DFT results

With DFT-PBEsol, we obtain for PbSn4SeTe4 in I4/mmm a K0 of 48 GPa.
Calculations on Sr2Hf2Pb2As in Cc with PET-OMAD-S (machine-learned potential) yield a K0 of 47 GPa.